Simulation summary

DFT (r2SCAN) predicts that N_O in a-InGaZnO4 (charge 0, with N bonded to Ga at 1.91 Å, Ga at 1.95 Å, Zn at 2.08 Å, In at 2.32 Å) (remark: a learned potential made the glass) has a net atomic charge of that N from Bader analysis of -1.26 e. transition-state theory on r2SCAN+rVV10 gives the reaction O-HfBr3* + H2O → O-HfBr2(OH)* + HBr (co-reactant's ligand exchange; following O-H* + HfBr4 → O-HfBr3* + HBr; the grafted Hf is bonded to one O and one OH of the surface) on SiO2(101) surface (α-cristobalite) bearing 4.9 OH/nm² as single silanols (1.63 nm² surface cell) (remark: this method missed its lab check on barriers; the products lie above the transition state) a log10[k(400 °C)/s⁻¹], starting from the adsorbed state of 7.1. optB88-vdW//r2SCAN+rVV10 gives the reaction HfI4 → HfI3* + I* at a full inhibitor layer of butylphosphonic acid (bound by BuPO3H2 → PC4H10O3* + ½ H2; 5.7 per nm²) on bare Ru(0001) (1.57 nm² cell) (remark: not checked against measurements; from a constrained structure, not a true saddle; the inhibitors move aside, over an unknown barrier; the reference layer relaxed to a lower form) a transition-state level, with the zero of energy at the separated reactants of 6.14 eV, an activation energy from the adsorbed state of 6.86 eV and a transition-state energy difference between the inhibited and uninhibited surfaces (inhibited − uninhibited, each at its best site) of 10.78 eV. transition-state theory on HSE06-D3(BJ)//r2SCAN+rVV10 predicts that MoF6 adsorbed on a-HfO2 (6.7 OH/nm²) (1.19 nm² supercell) (remark: not checked against measurements; includes a rearrangement of the surface; one patch of a glass that a learned potential made) has a molecular desorption activation energy from the local Arrhenius slope at 250 °C of 2.36 eV, a log10 of the rate coefficient for molecular desorption in s⁻¹ at 150 °C of -10.7, a log10 of the rate coefficient for molecular desorption in s⁻¹ at 250 °C of -5.3, a log10 of the rate coefficient for molecular desorption in s⁻¹ at 350 °C of -1.7 and a log10 of the rate coefficient for molecular desorption in s⁻¹ at 450 °C of 1.0.